Computed values

| Compound | Case | Theory | Remark | Nearest-neighbour distance from Fe [Å] |
|---|---|---|---|---|
| amorphous Si<sub>3</sub>N<sub>4</sub> with one added Fe atom | q = +1, ensemble mean over amorphous models, lowest-energy site in each | DFT (r2SCAN) | this method missed its lab check; a learned potential made the glass; the guest binds to a flaw of the glass in some cells | 2.00 |